wurtzite Al0.67Sc0.33N(0001) thin-film capacitor with its top and bottom Pt(111) electrodes shorted together, 8 cation planes thick, ordered alloy with zigzag chains of the rarer cation, at -1% biaxial strain, fcc Pt strained to fit the film, abrupt single-domain model | TASK on r2SCAN+rVV10 geometries (remark: the same calculation in HSE06 missed its lab check) | φBn at the interface where P points from the electrode into the film 2.50 eV | Schottky barrier for electrons ΦBn (P toward the contact) 2.87 eV | depth of the valence-band maximum below the electrode Fermi level (P away from the interface) 1.62 eV | p-type SBH (polarization into the interface) 1.25 eV
W/o-Hf0.5Zr0.5O2/W stack in short circuit ((001)-oriented Pca2_1 film, (110)-oriented metal), 8 cation planes thick, ordered alloy, bcc W strained to fit the film, abrupt single-domain model, polarization counted from cubic fluorite, with 1/6 O removed for each outermost cation at its top interface, polarized toward the top interface | r2SCAN+rVV10 (remark: the same calculation in HSE06 missed its lab check) | φBn at the interface where P points from the electrode into the film 1.61 eV | Schottky barrier for electrons ΦBn (P toward the contact) 1.76 eV | depth of the valence-band maximum below the electrode Fermi level (P away from the interface) 3.01 eV | p-type SBH (polarization into the interface) 2.86 eV
shorted capacitor of wurtzite Al0.67Sc0.33N (0001) on Ti-ended TiN(111) and under Ru(0001), 8 cation planes thick, ordered alloy with zigzag chains of the rarer cation, rock-salt TiN and hcp Ru strained to fit the film, abrupt single-domain model, polarized toward the top interface | TASK on r2SCAN+rVV10 geometries (remark: the same calculation in HSE06 missed its lab check; the bottom electrode is strained by up to 5.6%) | φBn at the interface where P points from the electrode into the film 0.94 eV | Schottky barrier for electrons ΦBn (P toward the contact) 2.02 eV | depth of the valence-band maximum below the electrode Fermi level (P away from the interface) 3.06 eV | p-type SBH (polarization into the interface) 1.98 eV
a shorted capacitor of polar (Pca21) ZrO2 (001) between Ti-ended TiN(111) electrodes, 6 cation planes thick, rock-salt TiN strained to fit the film, abrupt single-domain model, polarization counted from cubic fluorite | TASK on r2SCAN+rVV10 geometries (remark: the same calculation in HSE06 missed its lab check; the film is so thin that its interfaces distort its middle) | φBn at the interface where P points from the electrode into the film 0.77 eV | Schottky barrier for electrons ΦBn (P toward the contact) 0.38 eV | depth of the valence-band maximum below the electrode Fermi level (P away from the interface) 4.28 eV | p-type SBH (polarization into the interface) 4.68 eV